Relaxed structures from a DFT study of a neutral S atom on Si's site in clean Si(001)-2×1, strained by −3.0% in its plane

They can include metastable forms and reference structures, such as a clean host or a free molecule. Learned potentials proposed many of the starting structures, and made any amorphous part.

A slab (H32SSi223), relaxed in r2SCAN+rVV10 with the first 64 atoms held:
256
Lattice="14.9135 0 0 0 14.9135 0 0 0 32.5" pbc="T T F"
H 1.111 1.864 6
H 2.618 1.864 6
H 4.839 1.864 6
H 6.346 1.864 6
H 8.568 1.864 6
H 10.074 1.864 6
H 12.296 1.864 6
H 13.803 1.864 6
H 1.111 5.593 6
H 2.618 5.593 6
H 4.839 5.593 6
H 6.346 5.593 6
H 8.568 5.593 6
H 10.074 5.593 6
H 12.296 5.593 6
H 13.803 5.593 6
H 1.111 9.321 6
H 2.618 9.321 6
H 4.839 9.321 6
H 6.346 9.321 6
H 8.568 9.321 6
H 10.074 9.321 6
H 12.296 9.321 6
H 13.803 9.321 6
H 1.111 13.049 6
H 2.618 13.049 6
H 4.839 13.049 6
H 6.346 13.049 6
H 8.568 13.049 6
H 10.074 13.049 6
H 12.296 13.049 6
H 13.803 13.049 6
Si 0 1.864 6.993
Si 3.728 1.864 6.993
Si 7.457 1.864 6.993
Si 11.185 1.864 6.993
Si 0 5.593 6.993
Si 3.728 5.593 6.993
Si 7.457 5.593 6.993
Si 11.185 5.593 6.993
Si 0 9.321 6.993
Si 3.728 9.321 6.993
Si 7.457 9.321 6.993
Si 11.185 9.321 6.993
Si 0 13.049 6.993
Si 3.728 13.049 6.993
Si 7.457 13.049 6.993
Si 11.185 13.049 6.993
Si 0 0 8.38
Si 3.728 0 8.38
Si 7.457 0 8.38
Si 11.185 0 8.38
Si 0 3.728 8.38
Si 3.728 3.728 8.38
Si 7.457 3.728 8.38
Si 11.185 3.728 8.38
Si 0 7.457 8.38
Si 3.728 7.457 8.38
Si 7.457 7.457 8.38
Si 11.185 7.457 8.38
Si 0 11.185 8.38
Si 3.728 11.185 8.38
Si 7.457 11.185 8.38
Si 11.185 11.185 8.38
Si 1.863 0 9.764
Si 5.592 0 9.771
Si 9.322 0 9.763
Si 13.049 0 9.772
Si 1.864 3.728 9.764
Si 5.593 3.727 9.771
Si 9.321 3.728 9.764
Si 13.049 3.729 9.772
Si 1.864 7.457 9.764
Si 5.592 7.457 9.771
Si 9.321 7.457 9.764
Si 13.049 7.457 9.772
Si 1.864 11.186 9.764
Si 5.593 11.186 9.771
Si 9.321 11.185 9.764
Si 13.05 11.185 9.772
Si 1.861 1.864 11.149
Si 9.323 1.863 11.149
Si 1.862 5.592 11.149
Si 9.323 5.592 11.148
Si 1.862 9.321 11.149
Si 9.323 9.321 11.149
Si 1.861 13.05 11.149
Si 9.324 13.05 11.149
Si 5.592 1.863 11.163
Si 13.05 1.865 11.164
Si 5.592 5.592 11.162
Si 13.05 5.593 11.165
Si 5.592 9.322 11.162
Si 13.05 9.321 11.165
Si 13.049 13.049 11.165
Si 5.592 13.05 11.163
Si 0.007 1.865 12.549
Si 3.718 1.862 12.542
Si 7.467 1.86 12.542
Si 11.178 1.864 12.548
Si 0.008 5.593 12.549
Si 3.719 5.591 12.543
Si 7.466 5.591 12.542
Si 11.177 5.592 12.548
Si 0.008 9.321 12.548
Si 3.72 9.323 12.543
Si 7.465 9.322 12.542
Si 11.178 9.321 12.547
Si 0.007 13.049 12.549
Si 11.178 13.049 12.548
Si 3.718 13.052 12.542
Si 7.467 13.053 12.542
Si 0.012 0 13.937
Si 3.713 0.001 13.934
Si 7.472 0 13.937
Si 11.173 0.001 13.937
Si 0.01 3.73 13.939
Si 3.707 3.726 13.93
Si 7.473 3.725 13.927
Si 11.171 3.729 13.938
Si 0.017 7.457 13.94
Si 3.715 7.457 13.929
Si 7.476 7.456 13.929
Si 11.176 7.456 13.936
Si 0.011 11.183 13.939
Si 3.707 11.188 13.93
Si 7.473 11.188 13.926
Si 11.171 11.184 13.938
Si 5.591 0 15.296
Si 13.049 0 15.302
Si 5.591 3.713 15.281
Si 13.047 3.728 15.305
Si 5.596 7.455 15.286
Si 13.052 7.456 15.304
Si 5.591 11.2 15.28
Si 13.047 11.185 15.304
Si 1.864 0.001 15.351
Si 9.323 0 15.354
Si 1.863 3.729 15.355
Si 9.316 3.724 15.352
Si 1.872 7.458 15.354
Si 9.324 7.456 15.351
Si 1.863 11.187 15.355
Si 9.316 11.187 15.35
Si 5.597 5.58 16.65
Si 5.596 9.332 16.646
Si 5.587 1.862 16.677
Si 13.045 1.863 16.684
Si 13.052 5.593 16.685
Si 13.052 9.319 16.684
Si 5.588 13.051 16.677
Si 13.044 13.05 16.683
Si 1.857 1.865 16.754
Si 9.319 1.863 16.757
Si 1.864 5.598 16.758
Si 9.331 5.593 16.751
Si 1.865 9.318 16.759
Si 9.33 9.318 16.751
Si 9.32 13.048 16.754
Si 1.856 13.053 16.753
Si 3.759 1.865 18.103
Si 7.412 1.854 18.103
Si 11.219 1.865 18.112
Si 14.872 1.86 18.11
Si 3.789 5.562 18.091
Si 7.411 5.563 18.084
Si 11.223 5.585 18.112
Si 14.88 5.595 18.114
Si 7.407 9.347 18.081
Si 11.224 9.327 18.112
Si 14.88 9.32 18.113
Si 3.791 9.356 18.09
Si 11.218 13.048 18.111
Si 3.758 13.054 18.1
Si 7.415 13.055 18.101
Si 14.87 13.056 18.11
Si 3.749 7.46 19.408
Si 7.432 7.457 19.412
Si 3.759 0.002 19.489
Si 11.219 -0.001 19.5
Si 14.829 0.001 19.51
Si 3.789 3.721 19.505
Si 7.418 3.717 19.492
Si 11.26 3.725 19.51
Si 14.867 3.726 19.495
Si 11.217 7.455 19.488
Si 14.864 7.458 19.505
Si 3.787 11.198 19.501
Si 7.414 11.191 19.489
Si 11.258 11.186 19.509
Si 14.866 11.188 19.493
Si 7.377 14.911 19.504
Si 1.867 3.725 20.783
Si 9.332 3.718 20.78
Si 1.891 7.455 20.782
Si 9.289 7.455 20.791
Si 1.867 11.187 20.781
Si 9.329 11.181 20.777
Si 1.842 14.91 20.778
Si 9.297 14.912 20.783
S 5.58 7.459 20.939
Si 5.555 0.001 20.987
Si 13.012 0 21.006
Si 5.613 3.744 20.981
Si 13.076 3.728 21.004
Si 13.026 7.457 21.002
Si 5.609 11.173 20.977
Si 13.075 11.186 21.003
Si 1.85 1.86 22.148
Si 1.857 5.59 22.145
Si 9.32 5.582 22.139
Si 1.859 9.321 22.143
Si 9.321 9.322 22.149
Si 1.851 13.048 22.15
Si 9.303 13.043 22.143
Si 9.309 1.859 22.158
Si 5.582 1.874 22.425
Si 13.041 1.865 22.431
Si 13.052 5.596 22.425
Si 13.049 9.321 22.425
Si 5.572 13.039 22.424
Si 13.044 13.05 22.429
Si 5.584 5.543 22.488
Si 5.592 9.376 22.488
Si 7.535 1.74 23.711
Si 0.092 1.757 23.708
Si 3.618 1.977 23.7
Si 11.081 1.994 23.718
Si 3.607 5.487 23.712
Si 11.082 5.484 23.695
Si 0.099 5.727 23.71
Si 7.564 5.733 23.699
Si 0.099 9.197 23.707
Si 7.564 9.163 23.71
Si 3.605 9.413 23.708
Si 11.085 9.448 23.705
Si 3.618 12.92 23.708
Si 11.07 12.937 23.694
Si 0.089 13.167 23.715
Si 7.534 13.158 23.7
Si 10.183 0.008 24.451
Si 0.971 3.741 24.489
Si 8.423 3.726 24.452
Si 2.683 7.45 24.48
Si 10.193 7.465 24.46
Si 0.979 11.181 24.481
Si 8.419 11.173 24.452
Si 2.721 14.906 24.456
Si 0.526 0.006 25.24
Si 3.195 3.719 25.248
Si 10.621 3.75 25.234
Si 10.615 11.19 25.229
Si 7.983 14.903 25.236
Si 7.996 7.445 25.275
Si 0.49 7.462 25.276
Si 3.199 11.175 25.25

A slab (H32SSi223), relaxed in r2SCAN+rVV10 with the first 64 atoms held:
256
Lattice="14.9135 0 0 0 14.9135 0 0 0 32.5" pbc="T T F"
H 1.111 1.864 6
H 2.618 1.864 6
H 4.839 1.864 6
H 6.346 1.864 6
H 8.568 1.864 6
H 10.074 1.864 6
H 12.296 1.864 6
H 13.803 1.864 6
H 1.111 5.593 6
H 2.618 5.593 6
H 4.839 5.593 6
H 6.346 5.593 6
H 8.568 5.593 6
H 10.074 5.593 6
H 12.296 5.593 6
H 13.803 5.593 6
H 1.111 9.321 6
H 2.618 9.321 6
H 4.839 9.321 6
H 6.346 9.321 6
H 8.568 9.321 6
H 10.074 9.321 6
H 12.296 9.321 6
H 13.803 9.321 6
H 1.111 13.049 6
H 2.618 13.049 6
H 4.839 13.049 6
H 6.346 13.049 6
H 8.568 13.049 6
H 10.074 13.049 6
H 12.296 13.049 6
H 13.803 13.049 6
Si 0 1.864 6.993
Si 3.728 1.864 6.993
Si 7.457 1.864 6.993
Si 11.185 1.864 6.993
Si 0 5.593 6.993
Si 3.728 5.593 6.993
Si 7.457 5.593 6.993
Si 11.185 5.593 6.993
Si 0 9.321 6.993
Si 3.728 9.321 6.993
Si 7.457 9.321 6.993
Si 11.185 9.321 6.993
Si 0 13.049 6.993
Si 3.728 13.049 6.993
Si 7.457 13.049 6.993
Si 11.185 13.049 6.993
Si 0 0 8.38
Si 3.728 0 8.38
Si 7.457 0 8.38
Si 11.185 0 8.38
Si 0 3.728 8.38
Si 3.728 3.728 8.38
Si 7.457 3.728 8.38
Si 11.185 3.728 8.38
Si 0 7.457 8.38
Si 3.728 7.457 8.38
Si 7.457 7.457 8.38
Si 11.185 7.457 8.38
Si 0 11.185 8.38
Si 3.728 11.185 8.38
Si 7.457 11.185 8.38
Si 11.185 11.185 8.38
Si 1.863 0 9.763
Si 5.593 0 9.77
Si 9.322 0 9.764
Si 13.049 0.002 9.772
Si 1.864 3.728 9.764
Si 5.592 3.727 9.771
Si 9.321 3.728 9.764
Si 13.049 3.728 9.772
Si 1.864 7.456 9.764
Si 5.593 7.456 9.771
Si 9.322 7.456 9.764
Si 13.049 7.456 9.772
Si 1.864 11.186 9.764
Si 5.592 11.186 9.771
Si 9.322 11.186 9.764
Si 13.049 11.185 9.773
Si 1.862 1.863 11.148
Si 9.324 1.863 11.149
Si 1.862 5.592 11.15
Si 9.323 5.592 11.15
Si 1.862 9.321 11.148
Si 9.323 9.32 11.149
Si 9.324 13.05 11.15
Si 1.861 13.051 11.15
Si 5.593 1.863 11.163
Si 13.049 1.865 11.166
Si 5.593 5.591 11.162
Si 13.049 5.592 11.165
Si 5.593 9.321 11.161
Si 13.049 9.32 11.165
Si 5.593 13.051 11.163
Si 13.048 13.051 11.163
Si 0.009 1.865 12.548
Si 3.718 1.86 12.542
Si 7.468 1.861 12.542
Si 11.178 1.865 12.55
Si 0.007 5.591 12.548
Si 3.72 5.591 12.543
Si 7.466 5.589 12.543
Si 11.177 5.592 12.549
Si 0.008 9.32 12.547
Si 3.719 9.321 12.541
Si 7.466 9.321 12.541
Si 11.177 9.319 12.549
Si 11.179 13.05 12.549
Si 0.005 13.052 12.547
Si 3.719 13.055 12.543
Si 7.467 13.052 12.542
Si 0.013 0.002 13.939
Si 3.714 0.002 13.938
Si 7.472 0 13.935
Si 11.172 0.001 13.939
Si 0.016 3.728 13.94
Si 3.713 3.724 13.928
Si 7.478 3.724 13.931
Si 11.174 3.73 13.942
Si 0.009 7.455 13.936
Si 3.709 7.457 13.929
Si 7.47 7.456 13.928
Si 11.168 7.455 13.94
Si 0.01 11.186 13.934
Si 3.711 11.189 13.924
Si 7.478 11.187 13.927
Si 11.176 11.184 13.937
Si 5.594 0.004 15.297
Si 13.05 0.001 15.303
Si 5.595 3.712 15.281
Si 13.053 3.724 15.305
Si 5.59 7.458 15.286
Si 13.046 7.455 15.304
Si 1.865 11.192 15.343
Si 5.594 11.2 15.277
Si 9.324 11.185 15.35
Si 13.052 11.18 15.306
Si 1.864 0.004 15.356
Si 9.32 0.001 15.353
Si 1.871 3.725 15.354
Si 9.321 3.726 15.359
Si 1.862 7.455 15.35
Si 9.313 7.453 15.353
Si 5.59 5.58 16.646
Si 5.589 9.335 16.647
Si 5.6 1.864 16.684
Si 13.053 1.862 16.69
Si 13.049 5.59 16.682
Si 1.847 9.325 16.739
Si 13.044 9.315 16.69
Si 13.055 13.048 16.68
Si 5.598 13.051 16.673
Si 1.869 1.867 16.762
Si 9.327 1.861 16.76
Si 1.861 5.594 16.755
Si 9.318 5.595 16.762
Si 9.324 9.317 16.752
Si 1.867 13.05 16.752
Si 9.328 13.048 16.75
Si 3.776 1.864 18.112
Si 7.427 1.866 18.112
Si 11.226 1.855 18.118
Si 14.882 1.864 18.116
Si 3.783 5.568 18.086
Si 7.391 5.56 18.094
Si 11.22 5.585 18.109
Si 14.877 5.582 18.111
Si 11.214 9.309 18.118
Si 14.877 9.321 18.113
Si 3.764 9.359 18.067
Si 7.401 9.357 18.082
Si 11.228 13.049 18.103
Si 14.882 13.045 18.107
Si 3.773 13.061 18.099
Si 7.425 13.051 18.098
Si 3.762 7.474 19.398
Si 7.424 7.466 19.404
Si 3.812 -0.001 19.505
Si 3.782 3.728 19.504
Si 7.395 3.724 19.516
Si 11.229 3.725 19.501
Si 14.843 3.727 19.513
Si 11.229 7.44 19.507
Si 14.889 7.448 19.492
Si 3.767 11.196 19.484
Si 7.397 11.195 19.497
Si 11.233 11.185 19.489
Si 14.84 11.185 19.505
Si 7.425 14.908 19.492
Si 11.268 14.902 19.509
Si 14.882 14.907 19.498
Si 1.859 3.731 20.781
Si 9.315 3.736 20.795
Si 1.909 7.444 20.789
Si 9.284 7.437 20.782
Si 1.853 11.191 20.773
Si 9.318 11.192 20.774
Si 1.889 14.909 20.781
Si 9.342 14.91 20.779
S 5.599 7.448 20.888
Si 5.581 3.734 21.007
Si 13.024 3.722 21.005
Si 13.073 7.445 20.997
Si 5.573 11.152 20.971
Si 13.024 11.178 20.998
Si 5.63 14.897 20.992
Si 13.086 14.899 21.001
Si 1.882 1.864 22.141
Si 9.335 1.862 22.142
Si 1.868 9.321 22.127
Si 9.339 9.316 22.114
Si 1.881 5.583 22.164
Si 9.318 5.59 22.184
Si 1.876 13.048 22.156
Si 9.333 13.047 22.157
Si 13.054 1.849 22.418
Si 5.615 1.857 22.435
Si 13.05 5.587 22.431
Si 5.607 9.316 22.434
Si 13.05 9.309 22.414
Si 5.605 13.016 22.421
Si 13.057 13.035 22.433
Si 5.609 5.476 22.576
Si 3.645 1.748 23.706
Si 11.095 1.75 23.696
Si 7.58 1.945 23.709
Si 0.111 1.952 23.686
Si 0.101 5.444 23.711
Si 11.097 5.722 23.732
Si 3.635 9.153 23.676
Si 11.086 9.188 23.688
Si 7.587 9.348 23.664
Si 0.109 9.404 23.682
Si 0.106 12.896 23.719
Si 7.558 12.883 23.713
Si 3.654 13.158 23.706
Si 11.097 13.157 23.721
Si 7.585 5.423 23.787
Si 3.624 5.712 23.751
Si 2.776 11.162 24.429
Si 1.002 14.882 24.449
Si 2.732 3.716 24.482
Si 10.242 3.731 24.521
Si 0.997 7.425 24.46
Si 8.525 7.401 24.481
Si 10.201 11.168 24.471
Si 8.472 14.865 24.454
Si 10.667 0.003 25.239
Si 0.532 3.691 25.238
Si 0.581 11.134 25.226
Si 7.975 11.114 25.224
Si 3.202 14.907 25.235
Si 8.027 3.655 25.297
Si 3.191 7.464 25.276
Si 10.715 7.473 25.286

A slab (H32SSi223), relaxed in r2SCAN+rVV10 with the first 64 atoms held:
256
Lattice="14.9135 0 0 0 14.9135 0 0 0 32.5" pbc="T T F"
H 1.111 1.864 6
H 2.618 1.864 6
H 4.839 1.864 6
H 6.346 1.864 6
H 8.568 1.864 6
H 10.074 1.864 6
H 12.296 1.864 6
H 13.803 1.864 6
H 1.111 5.593 6
H 2.618 5.593 6
H 4.839 5.593 6
H 6.346 5.593 6
H 8.568 5.593 6
H 10.074 5.593 6
H 12.296 5.593 6
H 13.803 5.593 6
H 1.111 9.321 6
H 2.618 9.321 6
H 4.839 9.321 6
H 6.346 9.321 6
H 8.568 9.321 6
H 10.074 9.321 6
H 12.296 9.321 6
H 13.803 9.321 6
H 1.111 13.049 6
H 2.618 13.049 6
H 4.839 13.049 6
H 6.346 13.049 6
H 8.568 13.049 6
H 10.074 13.049 6
H 12.296 13.049 6
H 13.803 13.049 6
Si 0 1.864 6.993
Si 3.728 1.864 6.993
Si 7.457 1.864 6.993
Si 11.185 1.864 6.993
Si 0 5.593 6.993
Si 3.728 5.593 6.993
Si 7.457 5.593 6.993
Si 11.185 5.593 6.993
Si 0 9.321 6.993
Si 3.728 9.321 6.993
Si 7.457 9.321 6.993
Si 11.185 9.321 6.993
Si 0 13.049 6.993
Si 3.728 13.049 6.993
Si 7.457 13.049 6.993
Si 11.185 13.049 6.993
Si 0 0 8.38
Si 3.728 0 8.38
Si 7.457 0 8.38
Si 11.185 0 8.38
Si 0 3.728 8.38
Si 3.728 3.728 8.38
Si 7.457 3.728 8.38
Si 11.185 3.728 8.38
Si 0 7.457 8.38
Si 3.728 7.457 8.38
Si 7.457 7.457 8.38
Si 11.185 7.457 8.38
Si 0 11.185 8.38
Si 3.728 11.185 8.38
Si 7.457 11.185 8.38
Si 11.185 11.185 8.38
Si 1.864 0 9.767
Si 5.592 0 9.771
Si 9.321 0 9.764
Si 13.05 0 9.771
Si 1.864 3.727 9.766
Si 5.592 3.727 9.772
Si 9.321 3.727 9.764
Si 13.049 3.727 9.772
Si 1.864 7.457 9.762
Si 5.593 7.457 9.77
Si 9.321 7.457 9.762
Si 13.049 7.457 9.769
Si 1.864 11.187 9.766
Si 5.592 11.186 9.772
Si 9.321 11.186 9.764
Si 13.049 11.186 9.772
Si 1.864 5.595 11.147
Si 9.321 5.593 11.146
Si 1.864 9.319 11.147
Si 9.321 9.32 11.146
Si 1.864 1.863 11.155
Si 5.591 1.863 11.164
Si 9.321 1.863 11.15
Si 13.051 1.863 11.164
Si 5.592 5.594 11.161
Si 13.05 5.594 11.161
Si 5.592 9.32 11.161
Si 13.05 9.32 11.161
Si 1.864 13.05 11.155
Si 5.591 13.051 11.164
Si 9.321 13.05 11.15
Si 13.051 13.051 11.165
Si 7.464 1.861 12.545
Si 11.179 1.861 12.545
Si 0.008 5.596 12.542
Si 3.72 5.597 12.542
Si 7.465 5.594 12.541
Si 11.177 5.595 12.541
Si 0.008 9.317 12.543
Si 3.72 9.317 12.543
Si 7.465 9.319 12.541
Si 11.177 9.319 12.541
Si 7.464 13.052 12.545
Si 11.179 13.053 12.545
Si 0.007 1.863 12.552
Si 3.721 1.863 12.552
Si 0.007 13.05 12.552
Si 3.721 13.051 12.552
Si 0.009 0 13.947
Si 3.715 0 13.948
Si 7.468 0 13.94
Si 11.169 0 13.941
Si 0.015 3.735 13.933
Si 3.716 3.736 13.931
Si 7.472 3.729 13.926
Si 11.178 3.73 13.927
Si 0.011 7.456 13.937
Si 3.713 7.457 13.939
Si 7.467 7.457 13.932
Si 11.168 7.457 13.933
Si 0.015 11.178 13.933
Si 3.716 11.178 13.931
Si 7.472 11.184 13.927
Si 11.178 11.184 13.927
Si 5.596 0 15.313
Si 13.042 0 15.311
Si 1.867 3.738 15.347
Si 5.596 3.739 15.289
Si 9.326 3.724 15.335
Si 13.051 3.738 15.295
Si 5.594 7.457 15.302
Si 9.317 7.457 15.348
Si 13.043 7.457 15.299
Si 1.867 11.176 15.347
Si 5.596 11.174 15.289
Si 9.326 11.19 15.335
Si 13.051 11.175 15.295
Si 1.862 0 15.363
Si 9.317 0 15.359
Si 1.861 7.457 15.354
Si 1.862 1.879 16.748
Si 5.592 1.885 16.673
Si 9.323 1.874 16.749
Si 13.049 1.88 16.676
Si 5.598 5.595 16.684
Si 9.321 5.582 16.735
Si 13.046 5.599 16.685
Si 5.598 9.319 16.684
Si 9.322 9.331 16.735
Si 13.046 9.314 16.685
Si 1.863 13.034 16.748
Si 5.593 13.029 16.673
Si 9.323 13.04 16.749
Si 13.048 13.034 16.676
Si 1.863 5.596 16.757
Si 1.863 9.318 16.757
Si 3.765 1.884 18.097
Si 7.419 1.901 18.097
Si 11.223 1.888 18.103
Si 14.876 1.883 18.101
Si 3.77 5.595 18.105
Si 7.435 5.582 18.105
Si 11.208 5.586 18.104
Si 14.873 5.594 18.109
Si 3.769 9.319 18.105
Si 7.436 9.332 18.105
Si 11.208 9.326 18.104
Si 14.873 9.32 18.11
Si 3.766 13.029 18.097
Si 7.419 13.014 18.097
Si 11.223 13.023 18.103
Si 14.876 13.031 18.1
Si 7.384 0.001 19.417
Si 11.282 -0.001 19.447
Si 3.78 0 19.453
Si 14.88 0 19.457
Si 3.778 3.741 19.506
Si 7.398 3.748 19.535
Si 11.219 3.745 19.521
Si 14.827 3.739 19.51
Si 3.838 7.456 19.494
Si 7.502 7.457 19.474
Si 11.167 7.456 19.485
Si 14.838 7.457 19.499
Si 3.778 11.173 19.506
Si 7.398 11.167 19.535
Si 11.22 11.167 19.521
Si 14.827 11.175 19.51
Si 9.321 0 20.634
S 9.331 7.456 20.667
Si 1.877 -0.001 20.75
Si 1.846 3.734 20.772
Si 9.312 3.734 20.827
Si 1.887 7.456 20.76
Si 1.847 11.18 20.772
Si 9.312 11.179 20.827
Si 5.593 0 20.918
Si 13.091 -0.001 20.947
Si 13.016 3.746 21.018
Si 5.58 3.755 21.016
Si 5.682 7.457 20.991
Si 13.004 7.456 21
Si 5.581 11.158 21.016
Si 13.017 11.167 21.018
Si 9.351 1.785 22.038
Si 9.352 13.128 22.037
Si 1.859 1.859 22.125
Si 1.871 5.599 22.139
Si 1.87 9.314 22.136
Si 1.86 13.054 22.127
Si 5.553 1.839 22.361
Si 13.055 1.844 22.386
Si 5.553 13.075 22.36
Si 13.056 13.069 22.388
Si 5.629 5.619 22.456
Si 13.019 5.615 22.455
Si 5.63 9.294 22.456
Si 13.019 9.299 22.454
Si 9.338 5.107 22.69
Si 9.337 9.807 22.689
Si 11.071 1.705 23.609
Si 7.549 1.855 23.555
Si 7.549 13.06 23.553
Si 11.072 13.21 23.609
Si 3.626 1.739 23.688
Si 0.089 1.975 23.685
Si 0.097 5.487 23.69
Si 3.643 5.735 23.7
Si 3.641 9.182 23.697
Si 0.097 9.421 23.687
Si 0.089 12.934 23.687
Si 3.627 13.179 23.691
Si 7.496 5.865 23.883
Si 11.173 5.864 23.901
Si 7.495 9.05 23.883
Si 11.173 9.051 23.901
Si 8.568 0 24.45
Si 2.749 3.74 24.423
Si 2.75 11.178 24.423
Si 0.994 14.912 24.439
Si 10.497 3.755 24.532
Si 1.004 7.455 24.462
Si 10.497 11.16 24.534
Si 8.227 3.796 24.611
Si 8.227 11.119 24.61
Si 3.194 0.003 25.239
Si 10.76 0 25.242
Si 0.548 3.729 25.207
Si 0.549 11.179 25.207
Si 3.204 7.46 25.259
Si 8.123 7.457 25.454
Si 10.579 7.458 25.497
